Calculations on phosphorus-doped 3C-SiC (F-43m) with [P_Si] = 4.5×10²⁰ cm⁻³ (0.926% of that sublattice) (neutral dopants on a regular lattice, r2SCAN cell of the dopant-free crystal, SOC off) with LAK on r²SCAN geometries (remark: the same calculation in HSE06 missed its lab check) yield a Fermi level relative to the valence band maximum of 2.402 eV, an electron optical effective mass of 0.338 m_e and an unscreened plasma frequency of 1.35 eV.

Calculations on Si3Ge (space group P-4m2) with 4.17% of the Si atoms replaced by Sb (1.5×10²¹ cm⁻³) (ordered alloy, periodic array of neutral dopants, site beside 2 Si and 2 Ge, at the undoped r2SCAN lattice, site symmetry mm2, no spin-orbit coupling) with HSE06 on r²SCAN geometries (remark: this method missed its lab check; another form is close in energy, and other methods may prefer it; the sampled k-points may miss some valleys) yield a Fermi level relative to the valence band maximum of 1.370 eV, an electron optical effective mass of 0.442 m_e and an unscreened plasma frequency of 2.17 eV.